When the reaction [C4H9O3P]H* + MoCl5 → [C4H9O3P]MoCl4* + HCl at a full inhibitor layer of butylphosphonic acid (bound by BuPO3H2 + OH* → PC4H10O3* + H2O; 3.4 per nm²) on amorphous SiO2 with 4.1 OH/nm² (in-plane cell area 1.45 nm², pressure of the gas 10 Pa) is calculated with transition-state theory on HSE06-D3(BJ)//r²SCAN+rVV10 (remark: not checked against measurements; an unconfirmed saddle; one patch of a glass that a learned potential made; the slab has a lower form; with estimated vibrations), the Arrhenius activation energy Ea with the adsorbed state as initial state, T = 400 °C is 0.64 eV, the log k (base 10, k in s⁻¹) for the surface reaction from the adsorbed state at 400 °C is 7.4 and the log10 of the probability of reaction per gas-surface collision at 400 °C is -4.3.
When the reaction [C2F3O2]* + HfCp(NMe2)3 → NMe2* + [C2F3O2]Hf(C5H5)(NMe2)2* (HfCp(NMe2)3 = (cyclopentadienyl)tris(dimethylamido)hafnium) at a full inhibitor layer of CF3COOH (bound by CF3COOH + OH* → C2O2F3* + H2O; 4.2 per nm²) on amorphous HfO2 with 6.7 OH/nm² (in-plane cell area 1.19 nm², pressure of the gas 10 Pa) is calculated with transition-state theory on ωB97M-V//r²SCAN+rVV10 (remark: not checked against measurements; an unconfirmed saddle; one patch of a glass that a learned potential made; with estimated vibrations), the Arrhenius activation energy Ea with the adsorbed state as initial state, T = 250 °C is 1.04 eV, the log k (base 10, k in s⁻¹) for the surface reaction from the adsorbed state at 250 °C is 0.6, the base-10 logarithm of the reverse rate coefficient in s⁻¹ at 250 °C is 6.8 and the log10 of the forward turnover frequency in s⁻¹ at 250 °C, neglecting the reverse reaction is -8.0.